DFT results

an O vacancy in amorphous InGaZnO4 of low density (5.53 g/cm³), 168-atom sample no. 8 by r2SCAN (remark: a learned potential made the glass; not checked against measurements; the RPA puts such levels lower in energy) → thermodynamic (+2/0) level measured downwards from the conduction band minimum, with the site optimized separately for each charge state -0.08 eV
interstitial O in amorphous In-Zn oxide (In:Zn = 1:3), at a site where it rests at charge 0 as a peroxide ion, with O bonded to Zn at 2.08 Å, In at 2.27 Å, and O bonded to Zn at 2.02 Å, Zn at 2.02 Å, Zn at 2.05 Å by HSE06 (relaxed in HSE06) (remark: a learned potential made the glass; not checked against measurements, and a related check on crystals missed; one site in one model; includes a lasting rearrangement of the glass) → E_c − ε(0/-) 0.12 eV, E_c − ε(-/2-) 1.17 eV, ε(0/2-) − E_v 1.34 eV, ε(0/-) − E_v 1.87 eV, ε(-/2-) − E_v 0.81 eV
interstitial oxygen in amorphous indium gallium zinc oxide (In:Ga:Zn = 1:1:4), at a site where it rests at charge 0 as a peroxide ion, with O bonded to Zn at 2.09 Å, Zn at 2.48 Å, In at 2.58 Å, and O bonded to Zn at 2.07 Å, In at 2.20 Å, In at 2.23 Å by HISS (remark: a learned potential made the glass; not checked against measurements, and a related check on crystals missed; a single hole may be bound too weakly; one site in one model) → E_c − ε(0/-) 1.29 eV, E_c − ε(-/2-) 1.55 eV, ε(0/-) − E_v 1.98 eV, ε(-/2-) − E_v 1.73 eV
nitrogen substituting for oxygen in amorphous indium gallium zinc oxide (In:Ga:Zn = 1:4:1), O site, originally CN = 3 with r(O–Ga) = 1.81, 1.91 Å and r(O–In) = 2.12 Å by HSE06 (relaxed in HSE06) (remark: a learned potential made the glass; not checked against measurements, and a related check on crystals missed; the RPA puts such levels lower in energy; one site in one model) → E_c − ε(+/-) 1.10 eV
amorphous indium gallium oxide (1:1 In:Ga) with one O replaced by Cl, O site originally coordinated by two Ga at 1.98 and 2.04 Å and two In at 2.16 and 2.54 Å by DD-PBE0 (remark: a learned potential made the glass; not checked against measurements; one site in one model) → E_c − ε(+/-) -0.87 eV
interstitial oxygen in amorphous indium gallium zinc oxide (In:Ga:Zn = 5:1:3), at a site where it rests at charge 0 as a peroxide ion, with O bonded to In at 2.17 Å, In at 2.21 Å, and O bonded to Zn at 2.00 Å, Zn at 2.07 Å, Zn at 2.19 Å by r2SCAN (remark: a learned potential made the glass; not checked against measurements, and a related check on crystals missed; the RPA puts such levels lower in energy; one site in one model) → E_c − ε(0/2-) 0.79 eV
Be on B's site in free-standing monolayer h-BN by rev-vdW-DF2 (remark: depends on the cell's size; the conduction band edge is a weakly bound state; such values missed their lab check) → E_c − ε(+/0) 4.84 eV
O-site vacancy in 1:1 In:Zn amorphous oxide (cation atomic ratio), S3 (162-atom structural model) by HISS (remark: a learned potential made the glass; not checked against measurements) → thermodynamic (+2/0) level measured downwards from the conduction band minimum, with the site optimized separately for each charge state -0.16 eV